Al2SnO5 (Cmcm) / r²SCAN / density: 4.79 g/cm³ / energy above competing phases: 98 meV/atom / cohesive energy: 5.75 eV/atom